| crystal | space group | case | functional | remark | E_int of the pair (< 0 for attraction) [eV] |
|---|---|---|---|---|---|
| Nb2Sn4S6Se5Cl | P3m1, #156 | two solute atoms far from each other | LDA | doubtful: it includes the strain energy of another functional's geometry | -0.064 |
| Sc8S4AsSe7 | C2, #5 | closely spaced dopants | HSE06 | doubtful: it includes the strain energy of another functional's geometry | -1.656 |
| Sr6Au9Ag3Al10Cd2 | P2, #3 | closely spaced dopants | r2SCAN+SOC | doubtful: it includes the strain energy of another functional's geometry | 0.050 |
| YHf5In8 | P4/mbm, #127 | two solute atoms far from each other | r2SCAN+SOC | doubtful: it includes the strain energy of another functional's geometry | 0.008 |
| W9Mo2Si16 | C2, #5 | intermediate pair configuration | PBEsol | doubtful | -1.262 |
| Li2Ni13Au5 | I-4, #82 | two solute atoms far from each other | HSE12s | doubtful: it includes the strain energy of another functional's geometry | 3.474 |
| Ta4B7P | Pmm2, #25 | intermediate pair configuration | r2SCAN | doubtful | -0.983 |
| Sn2Pb19S15Se6 | Cm, #8 | two solute atoms far from each other | r2SCAN | doubtful: it includes the strain energy of another functional's geometry | -0.012 |
| Be6Cd2Zn4Te11Br | Cm, #8 | closely spaced dopants | HSE06 | doubtful: it includes the strain energy of another functional's geometry | -0.911 |
| Pt3BSi8P6 | P1, #1 | intermediate pair configuration | MACE-MPA-0 (machine-learned potential) | doubtful: this method may have relaxed the cell to another structure than the given one | 0.228 |
| Rh8Al7Sb | Cmmm | middle pair | HSE06 | doubtful: it includes the strain energy of another functional's geometry | -0.909 |
| NiSb7Te6 | Cm, #8 | two solute atoms far from each other | SevenNet-l3i5+D3(BJ) (machine-learned potential) | doubtful | -0.283 |
| Pb4Cd2Sn2AsTe7 | Cm, #8 | two solute atoms far from each other | r2SCAN | doubtful: it includes the strain energy of another functional's geometry | -0.015 |
| Ta11TiAl3C9 | Cm, #8 | two solute atoms far from each other | PBEsol | doubtful: the reference from which the result counts may be unsound | 0.171 |
| ordered Zr3NiSi2.5Ge0.5 | P1, #1 | closely spaced dopants | HSE06 | doubtful: it includes the strain energy of another functional's geometry | -0.019 |
| Ba9LaAu4Bi2 | C2/m, #12 | two solute atoms far from each other | r2SCAN+SOC | doubtful: it includes the strain energy of another functional's geometry | -0.057 |
| Sc15Mo3N16F2 | P-1, #2 | closely spaced dopants | r2SCAN+SOC | doubtful: it includes the strain energy of another functional's geometry | 0.661 |
| Ta9Pd25Si2 | C2, #5 | two solute atoms far from each other | MS-B86bl | doubtful: it includes the strain energy of another functional's geometry | 0.893 |
| Cd5CuZnSTe6 | P1, #1 | closely spaced dopants | PET-MAD-S 1.6 (machine-learned potential) | doubtful: a label or description may not fit the structure that was computed | 0.169 |
| Zr10AlSn5 | C2/m, #12 | closely spaced dopants | SevenNet-l3i5 (machine-learned potential) | - | -0.107 |
| Ta5MoMn2Ga4C4 | P3m1, #156 | intermediate pair configuration | PET-OMat-S (machine-learned potential) | - | 0.081 |
| Bi3Sb3O3AsS5 | Cm | far pair | r2SCAN+D3(BJ) | doubtful: the cells may differ in a second way, such as a distortion that only some of them made, so their differences needn't come from the stated change | 1.072 |
| Sc7BiTe2Se2 | P1 | close pair | LDA | doubtful: it includes the strain energy of another functional's geometry | -0.700 |
| Cd9Hg6Te2Se13 | Cm, #8 | two solute atoms far from each other | SevenNet-l3i5 (machine-learned potential) | - | -0.095 |
| SrMo6PS7 | P1, #1 | closely spaced dopants | HSE06 | doubtful: it includes the strain energy of another functional's geometry | -1.245 |
| Hf2Zr6AsP7 | P4/mmm | far pair | MACE-MPA-0 (machine-learned potential) | - | 0.067 |
| Sr3Ag3Zn7Ga | P1, #1 | two solute atoms far from each other | HSE12s | doubtful: it includes the strain energy of another functional's geometry | 0.037 |
| Co2S25 | P1, #1 | intermediate pair configuration | PET-OMat-S (machine-learned potential) | doubtful: it includes the strain energy of another functional's geometry | -1.824 |
| TaTi7Ru6Cu2 | C2/m | far pair | HSE06 | doubtful: it includes the strain energy of another functional's geometry | 0.169 |
| Cd6Zn2S2AsSe5 | Pm | close pair | SevenNet-0+D3(BJ) (machine-learned potential) | - | 0.052 |
| Gd6AsO8 | P3, #143 | intermediate pair configuration | PBEsol | doubtful: the cells may differ in a second way, such as a distortion that only some of them made, so their differences needn't come from the stated change | -3.843 |
| Sn6Ge14As | P1, #1 | two solute atoms far from each other | vdW-DF-cx | doubtful: it includes the strain energy of another functional's geometry | 0.269 |